We ran r2SCAN's bands fitted to HSE06's (with spin-orbit coupling) on MgZn2Se3 in Cc and found that its band-gap energy of the bands employed, from HSE06 with spin-orbit coupling (SOC) is 2.71 eV.